Cs₄RbH₅ [R3̄m] / r2SCAN+rVV10 shifted to the HSE06 gap / refractive index extrapolated to infinite wavelength: 1.69 / high-frequency relative permittivity: 2.86 / n(589 nm): 1.75 / birefringence Δn at long wavelengths: 0.002 / optical anisotropy Δn (589 nm): 0.002 / Abbe number V_d: 14
CsTiSn₂Cl₈ [P1̄] / r2SCAN+U+rVV10 shifted to the HSE06 gap / refractive index extrapolated to infinite wavelength: 1.92 / high-frequency relative permittivity: 3.70 / n(589 nm): 1.99 / birefringence Δn at long wavelengths: 0.113 / optical anisotropy Δn (589 nm): 0.134 / Abbe number V_d: 18